DFT results

Task: estimate the LC-ωPBE-D3(BJ)/SMD//B3LYP-D4 result for the aqueous cleavage of the Si-N bond of SiF3-NH2 (a cluster model of silicon nitride) by HF with H3O⁺ (3 further explicit waters, etchant at 1 mol/L, its parts already together, associative path) (remark: this method missed its lab check).
Answer: Gibbs energy of the product complex relative to the separated reactants (25 °C) -98.4 kJ/mol

Task: estimate the ωB97M-V/SMD//B3LYP-D4 result for the Si-Si bond-breaking attack of HF2⁻(aq) on the SiH2(OH)-Si(SiH3)3 cluster model of silicon (with 3 extra explicit water molecules and 1 M etchant, via an associative route) (remark: this method missed its lab check).
Answer: Gibbs energy of the product complex relative to the separated reactants (25 °C) -98.9 kJ/mol

Q: What does ωB97M-V/SMD//B3LYP-D4 give for the aqueous cleavage of the In-O bond of [In(OH)3-OSi(OH)3]⁻ (a cluster model of a silicate of In) by HF with H3O⁺ (3 additional explicit water molecules, 1 M preassociated etchant, incoming ligand binds to the metal first) (remark: this method missed its lab check; includes the metal's uptake of water; the metal may hold too few waters; forms with a further bridge, which can be much lower, were left out)?
A: The Gibbs energy of the product complex relative to the separated reactants (25 °C) is -85.2 kJ/mol.

Q: What does ωB97M-V/SMD//B3LYP-D4 give for the aqueous cleavage of the Si-Si bond of Si(OH)-Si across the dimer of a nine-atom cage cut from Si(100) and capped with H (a cluster model of silicon) by F⁻ (with 3 extra explicit water molecules and 1 M etchant, via an associative route) (remark: this method missed its lab check)?
A: The Gibbs energy of the product complex relative to the separated reactants (25 °C) is -56.9 kJ/mol.

Q: What does ωB97M-V/SMD//B3LYP-D4 give for the aqueous cleavage of the Si-N bond of Si(OH)2-NH in the ring Si(OH)2NH(SiH2NH)3 (a cluster model of silicon nitride) by water (helped by H3PO4) (3 further explicit waters, etchant at 1 mol/L, associative path) (remark: this method missed its lab check)?
A: The Gibbs energy of the product complex relative to the separated reactants (25 °C) is -17.3 kJ/mol.

Task: estimate the r2SCAN-D4/SMD//B3LYP-D4 result for the reaction of the SnO2 model cluster Sn(OH)3-OSn(OH)3 with two molecules of HF in water that breaks the Sn–O bond (3 additional explicit water molecules, 1 M preassociated etchant, incoming ligand binds to the metal first) (remark: this method missed its lab check; includes the metal's uptake of water; the metal may hold too few waters; forms with a further bridge, which can be much lower, were left out).
Answer: Gibbs energy of the product complex relative to the separated reactants (25 °C) -131.1 kJ/mol

Q: What does ωB97M-V/SMD//B3LYP-D4 give for the Hf-O bond-breaking reaction in wet etching of Hf silicate by aqueous HF (cluster model HfF3-OSi(OH)3) (3 extra explicit H2O, [etchant] = 1 M, incoming ligand coordinates to the metal first) (remark: this method missed its lab check; includes the metal's uptake of water; the metal may hold too few waters; forms with a further bridge, which can be much lower, were left out)?
A: The Gibbs energy of the product complex relative to the separated reactants (25 °C) is -100.3 kJ/mol.

Q: What does PBE0-D3(BJ)/SMD//B3LYP-D4 give for Ge-O bond breaking by acid hydrolysis (H3O⁺, aqueous) in the Ge(OH)3-OGe(OH)3 cluster model of GeO2 (with 3 extra explicit water molecules and 1 M etchant, via an associative route) (remark: this method missed its lab check; probably too high, as the hydronium must stay beside the bond)?
A: The Gibbs energy of the product complex relative to the separated reactants (25 °C) is 26.4 kJ/mol.

Q: What does ωB97M-V/C-PCM//B3LYP-D4 give for the aqueous cleavage of the Si-Si bond of SiH2(OH)-SiH2SiH3 (a cluster model of silicon) by HF2⁻ (3 further explicit waters, etchant at 1 mol/L, associative path) (remark: this method missed its lab check)?
A: The Gibbs energy of the product complex relative to the separated reactants (25 °C) is -101.8 kJ/mol.

Q: What does PBE0-D3(BJ)/SMD//B3LYP-D4 give for the Si(NH2)3-NHSi(NH2)3 + H2O reaction in aqueous solution (Si–N cleavage, silicon nitride cluster model) (associative route in pure H₂O, 3 explicit waters in addition to the reactants) (remark: this method missed its lab check)?
A: The Gibbs energy of the product complex relative to the separated reactants (25 °C) is -52.5 kJ/mol.

Task: estimate the LC-ωPBE-D3(BJ)/SMD//B3LYP-D4 result for the aqueous cleavage of the Sn-O bond of Sn(CH3)(OH)2-OSn(OH)2CH3 (a cluster model of a tin-oxo resist) by H2O2 (keeping its O-O bond) (3 extra explicit H2O, [etchant] = 1 M, incoming ligand coordinates to the metal first) (remark: this method missed its lab check; includes the metal's uptake of water; the metal may hold too few waters; forms with a further bridge, which can be much lower, were left out).
Answer: Gibbs energy of the product complex relative to the separated reactants (25 °C) 10.6 kJ/mol

Q: What does DLPNO-CCSD(T)/CBS//B3LYP-D4 plus ωB97M-V/SMD solvation give for OH⁻ attack on a Ge(OH)3-SiH3 cluster representing SiGe with Ge–Si bond rupture in aqueous medium (with 3 extra explicit water molecules and 1 M etchant, via an associative route) (remark: this method missed its lab check)?
A: The Gibbs energy of the product complex relative to the separated reactants (25 °C) is -25.9 kJ/mol.